{"compound": "Ga3AlP2As2", "space_group": "Fmm2", "method": "TM", "theoretical band gap [eV]": 1.23}
{"compound": "cobalt tin iodide CoSn2I6", "space_group": "C2/m", "system": "on the lattice of CoPb2I6", "method": "rVV10", "lowest optical phonon at the zone centre (negative if imaginary) [cm⁻¹]": 14.44}
{"compound": "rubidium potassium lanthanum chloride RbK2LaCl6", "space_group": "R3", "system": "+3% uniaxial strain along [0001]", "method": "r2SCANh", "theoretical band gap [eV]": 6.69}
{"compound": "Zn2PbO4", "space_group": "Fd-3m", "method": "MACE-MPA-0 (machine-learned potential)", "remark": "without LO-TO splitting", "highest zone-center phonon frequency [cm⁻¹]": 549}
{"compound": "Ni2In-type CaF2", "space_group": "P63/mmc", "method": "AM05", "remark": "doubtful: it includes the strain energy of another functional's geometry", "formation energy [eV per atom]": -3.67, "experimental value": "CaF2 (fluorite, Fm-3m): formation enthalpy = -1219.6 kJ/mol (298.15 K)"}
{"compound": "intermetallic Ba5SrZn2", "space_group": "I4/mmm", "method": "PET-MAD-S 1.6 (machine-learned potential)", "volume [Å³ per atom]": 47.1}
{"compound": "In3NAs2", "space_group": "P3m1", "system": "+1.5% uniaxial strain along [0001]", "method": "WC", "theoretical band gap [eV]": 0.00}
{"compound": "tin germanide Sn3Ge5", "space_group": "Cm", "method": "MACE-MPA-0 (machine-learned potential)", "lowest optical phonon at the zone centre (negative if imaginary) [cm⁻¹]": 47.16}
{"compound": "niobium tungsten hafnium carbide NbWHfC3", "space_group": "P3m1", "method": "r²SCAN", "lowest optical phonon at the zone centre (negative if imaginary) [cm⁻¹]": 87.48}
{"compound": "Rb2ZrCl2Br4", "space_group": "C2/m", "method": "DFT-LDA", "remark": "doubtful", "mean electron effective mass [electron masses]": 1.88}
{"compound": "calcium iridium boride Ca2IrB", "space_group": "R3m", "method": "GGA-PBEsol", "elastic constant C33 [GPa]": 81.17, "elastic constant C44 [GPa]": 7.42, "Drude plasma energy (mean over directions) [eV]": 3.756, "Drude plasma energy (in the basal plane) [eV]": 4.263, "Drude plasma energy (along c) [eV]": 2.445, "resistivity times mean free path, ρλ (mean over directions) [10⁻¹⁶ Ω m²]": 17.23}
{"compound": "GaSbO4", "space_group": "P21/c", "method": "r²SCAN", "mean distance from Ga to its 6 nearest neighbours [Å]": 1.991}